Computed values

Within r2SCAN meta-GGA, the 14 O atoms (those within 4 Å of the defect) at an O vacancy holding one H (charge -1; as H on metal; the missing O was bonded to 4 Ga; nearest metals Ga at 1.7 Å, Ga at 2.0 Å, Ga at 2.2 Å, Ga at 2.2 Å and Ga at 3.3 Å) in In-Ga-O in the amorphous phase (In:Ga at. ratio 1:2) (remark: not checked against measurements; a learned potential made the glass; it may ionize in a larger cell; metals trap two of the electrons, and in HSE06 such forms are almost never as stable as charge +1; without the cell's charged background, about 0.2 eV higher per unit of positive charge) is found to have an initial-state ⟨EB(defect) − EB(no defect)⟩ for the O 1s level of the same atoms of 0.18 eV.
The 13 O atoms (those within 4 Å of the defect) at an O vacancy (charge 0; the missing O was bonded to 1 In and 2 Ga; nearest metals Ga at 1.7 Å, Ga at 1.7 Å, In at 2.5 Å, In at 2.9 Å and Ga at 3.2 Å) in In-Ga-O in the amorphous phase (In:Ga at. ratio 1:1) was studied in r2SCAN meta-GGA (remark: not checked against measurements; a learned potential made the glass), where its initial-state ⟨EB(defect) − EB(no defect)⟩ for the O 1s level of the same atoms equals -0.06 eV.
Within r2SCAN meta-GGA, the 13 non-hydroxyl O atoms (those within 4 Å of the defect) at interstitial H (charge +1; as a hydroxyl; nearest metals Ga at 2.5 Å, In at 2.7 Å, Zn at 2.7 Å, In at 2.9 Å and Ga at 2.9 Å) in amorphous oxide with a metal composition of In:Ga:Zn = 1:2:1 (remark: not checked against measurements; a learned potential made the glass; without the cell's charged background, about 0.2 eV higher per unit of positive charge) is found to have an initial-state ⟨EB(defect) − EB(no defect)⟩ for the O 1s level of the same atoms of 0.02 eV.
The 12 O atoms (those within 4 Å of the defect) at interstitial H (charge -1; as H on metal; nearest metals Zn at 1.7 Å, In at 1.8 Å, Ga at 2.8 Å, In at 3.2 Å and Zn at 3.2 Å) in amorphous In-Ga-Zn oxide (In:Ga:Zn = 1:3:2) was studied in r2SCAN meta-GGA (remark: not checked against measurements; a learned potential made the glass; the structure isn't a minimum in HSE06; usually not the lowest form at this charge; without the cell's charged background, about 0.2 eV higher per unit of positive charge), where its initial-state ⟨EB(defect) − EB(no defect)⟩ for the O 1s level of the same atoms equals -0.05 eV.
Within r2SCAN meta-GGA, the 12 O atoms (those within 4 Å of the defect) at interstitial H (charge -1; as H on metal; nearest metals Ga at 1.6 Å, Zn at 1.8 Å, Zn at 2.9 Å, Zn at 3.2 Å and Zn at 3.3 Å) in InGaZnO₄ (amorphous) (remark: not checked against measurements; a learned potential made the glass; the structure isn't a minimum in HSE06; usually not the lowest form at this charge; without the cell's charged background, about 0.2 eV higher per unit of positive charge) is found to have an initial-state ⟨EB(defect) − EB(no defect)⟩ for the O 1s level of the same atoms of -0.22 eV.
Within r2SCAN meta-GGA, the 20 non-hydroxyl O atoms (those within 4 Å of the defect) at an O vacancy holding two H (charge +2; as one H on metal and a hydroxyl; the missing O was bonded to 2 In and 1 Ga; nearest metals Ga at 1.7 Å, In at 2.1 Å, Zn at 3.2 Å, In at 3.3 Å and Zn at 3.4 Å) in amorphous oxide with a metal composition of In:Ga:Zn = 5:1:6 (remark: not checked against measurements; a learned potential made the glass; without the cell's charged background, about 0.2 eV higher per unit of positive charge) is found to have an initial-state ⟨EB(defect) − EB(no defect)⟩ for the O 1s level of the same atoms of 0.00 eV.
The 98 O atoms in amorphous oxide with a metal composition of In:Ga:Zn = 2:2:1 (quenched sample no. 1, free of defects) was studied in r2SCAN meta-GGA (remark: not checked against measurements; a learned potential made the glass), where its mean O 1s core-level binding-energy shift in the initial-state approximation for the 4 sites coordinated by 3 In and 1 Zn, referenced to the mean of all O sites equals -0.13 eV, its mean O 1s core-level binding-energy shift in the initial-state approximation for the 15 sites coordinated by 1 In and 2 Ga, referenced to the mean of all O sites equals 0.05 eV, its avg. O 1s ΔBE vs. overall mean (initial state, 6 sites bonded to 1 In + 2 Ga + 1 Zn) equals 0.33 eV, its avg. O 1s ΔBE vs. overall mean (initial state, 15 sites bonded to 1 In + 1 Ga + 1 Zn) equals -0.20 eV and its avg. O 1s ΔBE vs. overall mean (initial state, 3 sites bonded to 1 In + 1 Ga + 2 Zn) equals 0.18 eV.
Within r2SCAN meta-GGA, the 11 O atoms (those within 4 Å of the defect) at interstitial H (charge -1; as H on metal; nearest metals Zn at 1.7 Å, Zn at 1.7 Å, Zn at 2.6 Å, In at 3.0 Å and Zn at 3.1 Å) in In-Zn-O in the amorphous phase (In:Zn at. ratio 1:3) (remark: not checked against measurements; a learned potential made the glass; usually not the lowest form at this charge; includes a lasting rearrangement of the glass; without the cell's charged background, about 0.2 eV higher per unit of positive charge) is found to have an initial-state ⟨EB(defect) − EB(no defect)⟩ for the O 1s level of the same atoms of 0.08 eV.
Within r2SCAN meta-GGA, the 10 non-hydroxyl O atoms (those within 4 Å of the defect) at interstitial H (charge +1; as a hydroxyl; nearest metals Zn at 2.3 Å, Zn at 2.5 Å, In at 2.7 Å, Zn at 2.7 Å and In at 2.9 Å) in In-Zn-O in the amorphous phase (In:Zn at. ratio 1:1) (remark: not checked against measurements; a learned potential made the glass; includes a lasting rearrangement of the glass; without the cell's charged background, about 0.2 eV higher per unit of positive charge) is found to have an initial-state ⟨EB(defect) − EB(no defect)⟩ for the O 1s level of the same atoms of -0.03 eV.
Within r2SCAN meta-GGA, the 12 non-hydroxyl O atoms (those within 4 Å of the defect) at interstitial H (charge +1; as a hydroxyl; nearest metals Zn at 2.5 Å, In at 2.6 Å, In at 2.7 Å, In at 2.9 Å and In at 3.2 Å) in amorphous oxide with a metal composition of In:Ga:Zn = 2:1:1 (remark: not checked against measurements; a learned potential made the glass; without the cell's charged background, about 0.2 eV higher per unit of positive charge) is found to have an initial-state ⟨EB(defect) − EB(no defect)⟩ for the O 1s level of the same atoms of 0.11 eV.
Within r2SCAN meta-GGA, the 12 O atoms (those within 4 Å of the defect) at an O vacancy holding one H (charge +1; as H on metal; the missing O was bonded to 3 In and 1 Zn; nearest metals In at 1.9 Å, Zn at 2.0 Å, In at 2.5 Å, In at 3.1 Å and Zn at 3.5 Å) in amorphous oxide with a metal composition of In:Ga:Zn = 4:2:3 (remark: not checked against measurements; a learned potential made the glass; without the cell's charged background, about 0.2 eV higher per unit of positive charge) is found to have an initial-state ⟨EB(defect) − EB(no defect)⟩ for the O 1s level of the same atoms of 0.08 eV.
The 10 non-hydroxyl O atoms (those within 4 Å of the defect) at interstitial H (charge -1; as a hydroxyl; nearest metals Ga at 2.6 Å, In at 2.7 Å, In at 2.8 Å, In at 2.9 Å and Zn at 2.9 Å) in amorphous oxide with a metal composition of In:Ga:Zn = 1:4:1 was studied in r2SCAN meta-GGA (remark: not checked against measurements; a learned potential made the glass; metals trap two of the electrons, and in HSE06 such forms are almost never as stable as charge +1; includes a lasting rearrangement of the glass; without the cell's charged background, about 0.2 eV higher per unit of positive charge), where its initial-state ⟨EB(defect) − EB(no defect)⟩ for the O 1s level of the same atoms equals -0.20 eV.
Within r2SCAN meta-GGA, the 12 non-hydroxyl O atoms (those within 4 Å of the defect) at interstitial H (charge -1; as a hydroxyl; nearest metals In at 2.6 Å, In at 2.6 Å, Ga at 2.7 Å, Zn at 2.8 Å and In at 3.1 Å) in amorphous oxide with a metal composition of In:Ga:Zn = 3:1:2 (remark: not checked against measurements; a learned potential made the glass; it may ionize in a larger cell; metals trap two of the electrons, and in HSE06 such forms are almost never as stable as charge +1; without the cell's charged background, about 0.2 eV higher per unit of positive charge) is found to have an initial-state ⟨EB(defect) − EB(no defect)⟩ for the O 1s level of the same atoms of -0.18 eV.
The 9 non-hydroxyl O atoms (those within 4 Å of the defect) at interstitial H (charge -1; as a hydroxyl; nearest metals Zn at 2.3 Å, Zn at 2.5 Å, Zn at 2.6 Å, In at 2.9 Å and Zn at 2.9 Å) in amorphous oxide with a metal composition of In:Ga:Zn = 1:1:2 was studied in r2SCAN meta-GGA (remark: not checked against measurements; a learned potential made the glass; it may ionize in a larger cell; metals trap two of the electrons, and in HSE06 such forms are almost never as stable as charge +1; includes a lasting rearrangement of the glass; without the cell's charged background, about 0.2 eV higher per unit of positive charge), where its initial-state ⟨EB(defect) − EB(no defect)⟩ for the O 1s level of the same atoms equals 0.10 eV.
Within r2SCAN meta-GGA, the 10 O atoms (those within 4 Å of the defect) at an O vacancy (charge 0; the missing O was bonded to 2 Ga and 1 Zn; nearest metals Ga at 1.3 Å, Ga at 1.3 Å, Zn at 3.0 Å, Zn at 3.0 Å and Zn at 3.5 Å) in amorphous In-Ga-Zn oxide (In:Ga:Zn = 1:3:6) (remark: not checked against measurements; a learned potential made the glass; includes a lasting rearrangement of the glass) is found to have an initial-state ⟨EB(defect) − EB(no defect)⟩ for the O 1s level of the same atoms of -0.21 eV.
Within r2SCAN meta-GGA, the 12 O atoms (those within 4 Å of the defect) at interstitial H (charge -1; as H on metal; nearest metals In at 1.8 Å, In at 2.2 Å, Ga at 2.9 Å, In at 3.0 Å and Zn at 3.7 Å) in amorphous In-Ga-Zn oxide (In:Ga:Zn = 3:1:1) (remark: not checked against measurements; a learned potential made the glass; usually not the lowest form at this charge; includes a lasting rearrangement of the glass; without the cell's charged background, about 0.2 eV higher per unit of positive charge) is found to have an initial-state ⟨EB(defect) − EB(no defect)⟩ for the O 1s level of the same atoms of -0.11 eV.
Within PBEsol on HSE06 geometries, the model's 4 O atoms bonded to three Hf and one La in the amorphous HfO2 in a stack of La-incorporated HfO₂/SiO₂ on Si(001) (remark: atoms' shifts narrowly missed their lab check; one small model of the interface; includes this model's interface dipole) is found to have a mean initial-state O 1s chemical shift referenced to the average binding energy in the interior of the amorphous SiO₂ on the upper channel surface of -0.63 eV, a minimum initial-state O 1s core-level shift relative to the mean binding energy inside the amorphous SiO₂ on the top surface of the channel of -0.85 eV and a maximum initial-state O 1s core-level shift relative to the mean line inside the amorphous SiO₂ on the upper face of the channel of -0.44 eV.
The 12 non-hydroxyl O atoms (those within 4 Å of the defect) at interstitial H (charge -1; as a hydroxyl; nearest metals In at 2.3 Å, Zn at 2.3 Å, In at 2.4 Å, In at 2.5 Å and In at 2.9 Å) in In-Zn-O in the amorphous phase (In:Zn at. ratio 2:1) was studied in r2SCAN meta-GGA (remark: not checked against measurements; a learned potential made the glass; it may ionize in a larger cell; metals trap two of the electrons, and in HSE06 such forms are almost never as stable as charge +1; includes a lasting rearrangement of the glass; without the cell's charged background, about 0.2 eV higher per unit of positive charge), where its initial-state ⟨EB(defect) − EB(no defect)⟩ for the O 1s level of the same atoms equals -0.19 eV.
The 12 non-hydroxyl O atoms (those within 4 Å of the defect) at interstitial H (charge -1; as a hydroxyl; nearest metals Zn at 2.4 Å, Ga at 2.5 Å, In at 2.6 Å, In at 2.7 Å and In at 2.8 Å) in amorphous oxide with a metal composition of In:Ga:Zn = 5:1:3 was studied in r2SCAN meta-GGA (remark: not checked against measurements; a learned potential made the glass; metals trap two of the electrons, and in HSE06 such forms are almost never as stable as charge +1; without the cell's charged background, about 0.2 eV higher per unit of positive charge), where its initial-state ⟨EB(defect) − EB(no defect)⟩ for the O 1s level of the same atoms equals -0.09 eV.
Within r2SCAN meta-GGA, the 11 O atoms (those within 4 Å of the defect) at an O vacancy holding one H (charge -1; as H on metal; the missing O was bonded to 2 Ga and 1 Zn; nearest metals Ga at 1.7 Å, Zn at 1.8 Å, Ga at 2.5 Å, Zn at 3.1 Å and Zn at 3.3 Å) in Ga-Zn-O in the amorphous phase (Ga:Zn at. ratio 1:5) (remark: not checked against measurements; a learned potential made the glass; metals trap two of the electrons, and in HSE06 such forms are almost never as stable as charge +1; without the cell's charged background, about 0.2 eV higher per unit of positive charge) is found to have an initial-state ⟨EB(defect) − EB(no defect)⟩ for the O 1s level of the same atoms of -0.33 eV.
The 10 O atoms (those within 4 Å of the defect) at an O vacancy (charge +2; the missing O was bonded to 1 Ga and 3 Zn; nearest metals Ga at 1.8 Å, Zn at 2.0 Å, Zn at 2.2 Å, Zn at 2.7 Å and In at 3.6 Å) in amorphous oxide with a metal composition of In:Ga:Zn = 2:1:2 was studied in r2SCAN meta-GGA (remark: not checked against measurements; a learned potential made the glass; without the cell's charged background, about 0.2 eV higher per unit of positive charge), where its initial-state ⟨EB(defect) − EB(no defect)⟩ for the O 1s level of the same atoms equals 0.28 eV.
The model's 2 O atoms bonded to two Ga and one Hf in the amorphous InGa3Zn2O8 in a stack of all-amorphous HfO₂-on-InGa₃Zn₂O₈ stack was studied in PBEsol on HSE06 geometries (remark: atoms' shifts narrowly missed their lab check; one small model of the interface), where its mean initial-state O 1s binding energy shift relative to the average in the amorphous InGa₃Zn₂O₈ interior equals -0.24 eV, its lowest initial-state contribution to the oxygen 1s chemical shift from the mean peak position inside the amorphous InGa₃Zn₂O₈ equals -0.29 eV and its highest initial-state O 1s binding energy shift with respect to the average inside the a-InGa₃Zn₂O₈ equals -0.18 eV.